DFT results

r²SCAN run on Mg₇Cu₈CdP₈ in Pm finished: volumetric mass density = 4.83 g/cm^3, decomposition energy ΔE_d (compound minus competing phases) = 19 meV/atom, atomization energy per atom = 3.41 eV per atom
r²SCAN+rVV10 run on copper indium diselenide (CuInSe₂) in Pbam finished: enthalpy of formation = -0.41 eV per atom [measured: CuInSe2 (I-42d): formation enthalpy -200 kJ/mol, or -0.52 eV/atom]
HSEsol run on CuCd₁₅Ge₁₅BiAs₃₂ in P-4 finished: cell volume per atom = 24.7 Å3/atom
r²SCAN run on ReBeCN in P6₃mc finished: enthalpy of formation = -0.24 eV per atom